Simulation summary

Formula  Symmetry  System  Theory  V/N [Å³/atom]
murdochite-type PbCu6O8  -  pressure: 6 GPa  DFT-PBEsol  12.6
trigonal Pt3Co3Mo4  P3m1, #156  -  EAM (force field)  14.3